DFT results

InOCl (indium oxychloride) in Pmmn
functional: r2SCAN+rVV10
compression modulus: 38 GPa

SrAcGa3 in Cmcm
functional: DFT-r2SCAN
Ga 4p PDOS per atom integrated over occupied states: 2.4
band center ε_4p − EF of occupied Ga states: -1.98 eV

C20H10La2O18 in P-1
functional: r2SCAN+rVV10
La 5d PDOS per atom integrated over occupied states: 1.1
normalized first moment of the occupied La 5d projected density of states about the VBM: -3.97 eV
La 4f PDOS per atom integrated over occupied states: 0.2
normalized first moment of the occupied La 4f projected density of states about the VBM: -2.62 eV
H 1s PDOS per atom integrated over occupied states: 0.5
normalized first moment of the occupied H 1s projected density of states about the VBM: -6.34 eV

Ca2Se3Sn in Immm
functional: r2SCAN+rVV10
average Bader volume of Ca: 14.0 Å3
average Bader volume of Sn: 23.3 Å3
average Bader volume of Se: 35.7 Å3

BiC2Hf4Te in P-6m2
functional: DFT-r2SCAN
unscreened free-carrier plasma energy ħω_p: 4.49 eV
smallest principal value of unscreened ħω_p: 3.00 eV
energy of the lowest plasmon mode: 18.87 eV
quasi-static Q_LSPR (−ε1/ε2) at 633 nm: 0.06
solar absorptance αs (opaque): 44 %
fraction of daylight transmitted by a 10-nm-thick film: 32 %

CuO6TeZn2 in P2_1/c
functional: DFT-HSE06
computed Eg (direct): 3.47 eV
computed band gap with SOC: 3.33 eV

GaINiO6 in P-31c
functional: DFT-r2SCAN
AFM ordering temperature (TN): 36 K
mean-field transition temperature TMF: 46 K
TCW: -40 K
spin wave (SW) bandwidth WSW: 12 meV
spin-wave velocity along the fastest direction: 7.5 km s⁻¹

S4Sc3 in Cmmm
functional: DFT-r2SCAN
fraction of daylight transmitted by a 10-nm-thick film: 88 %
energy width ΔE of the hyperbolic window: 0.11 eV
mean imaginary dielectric constant ε₂ due to interband transitions at wavelengths of 800 to 2500 nm: 0.32

AuMn4Pd7 in P-1
functional: DFT-r2SCAN
computed E_gap: 0.0 eV

Bi2Br6Cl3Cs3 in P-3m1
functional: r2SCAN+rVV10 shifted to the HSE06 gap
refractive index in the long-wavelength limit: 2.01
high-frequency dielectric constant: 4.05
refractive index at a wavelength of 589 nm: 2.11
birefringence in the long-wavelength limit: 0.018
optical birefringence at 589 nm: 0.020
Abbe number: 13

TiIr in Cmcm
functional: DFT-r2SCAN
density of states at the Fermi energy including spin-orbit interaction: 0.27 per eV per atom
cohesion energy calculated with SO coupling: 6.46 eV atom⁻¹

AuTe2Y in Ima2
functional: r2SCAN+rVV10
44 component of the elastic stiffness tensor in Voigt notation: 17.8 GPa
55 component of the elastic stiffness tensor in Voigt notation: 22.0 GPa
66 component of the elastic stiffness tensor in Voigt notation: 53.3 GPa

Fr3Rb2AtO6 in C2/m
functional: DFT-r2SCAN
average volume per atom: 23 Å^3/atom

Cl6NbSn in C2/m
functional: DFT-HSE06
largest unsigned sphere-projected magnetic moment among niobium sites: 0.64 μB

AgBr5K2Mg in Cmc2_1
functional: r2SCAN+rVV10
conduction-band density-of-states effective mass: 0.39 m_e
effective density of states in the conduction band at 300 K: 6.1e+18 cm⁻³
energy separation to the next conduction band: 0.64 eV
hole effective mass: 5.0 m_e
valence-band density-of-states effective mass: 6.5 m_e
effective DOS Nv (T = 300 K): 4.2e+20 cm⁻³

Ga4IrRu2Sr in R-3m, Ir-193 Mossbauer data
functional: DFT-r2SCAN
iridium isomer shift referenced to metallic iridium: -1.09 mm/s

Cs3Fe2S4 in Pnma
functional: r2SCAN+rVV10
44 component of the elastic stiffness tensor in Voigt notation: 13.7 GPa
55 component of the elastic stiffness tensor in Voigt notation: 9.3 GPa
66 component of the elastic stiffness tensor in Voigt notation: 14.3 GPa

Sr6CrN5 in P63/mcm
functional: DFT-HSE06
computed Eg (direct): 1.43 eV

C5H7NO3 in Fdd2
functional: r2SCAN+rVV10
E_form: -0.5 eV atom⁻¹

AgCuSc2 in Fm-3m
functional: DFT-r2SCAN
11 component of the elastic stiffness tensor in Voigt notation: 130 GPa
12 component of the elastic stiffness tensor in Voigt notation: 73.7 GPa
44 component of the elastic stiffness tensor in Voigt notation: 47.1 GPa

In2TaF8 in P-1
functional: r2SCAN+rVV10
indium electric field gradient (Vzz): -17.0 ×10²¹ V/m²
In-site field-gradient asymmetry parameter: 0.54
absolute value of the nuclear quadrupole coupling constant of indium: 317 MHz
highest In NQR frequency: 51.6 MHz
tantalum electric field gradient (Vzz): 14.5 ×10²¹ V/m²
Ta-site field-gradient asymmetry parameter: 0.78

CdCeCsSe3 in Cmcm
functional: r2SCAN+rVV10
cesium electric field gradient (Vzz): 3.28 ×10²¹ V/m²
Cs-site field-gradient asymmetry parameter: 0.26
absolute value of the nuclear quadrupole coupling constant of cesium: 0.272 MHz
highest Cs NQR frequency: 0.058 MHz
cadmium electric field gradient (Vzz): -7.55 ×10²¹ V/m²
Cd-site field-gradient asymmetry parameter: 0.04

Cs3UF6 in C2/m
functional: r2SCAN+U
electron mass in a direction 7° away from the perpendicular to the b–c plane: 0.46 m_e
electron effective mass along b: 0.49 m_e
electron effective mass at 7° from the c axis: 0.56 m_e

beta-gadolinium molybdate in P-42_1m
functional: DFT-r2SCAN
average electron effective mass: 2.30 m_e